DFT results

Compound & Case & Functional & Remark & (-1/+1) thermodynamic transition level below the conduction band edge [eV] \\
\hline
single N-for-O substitution in a low-density model of amorphous InGaZnO4 at 4.75 g/cm³ & at an O site with original In–O bond lengths of 2.11, 2.14 and 2.26 Å & HSE06 (relaxed in HSE06) & a learned potential made the glass; not checked against measurements, and a related check on crystals missed; the RPA puts such levels lower in energy; one site in one model & 0.88 \\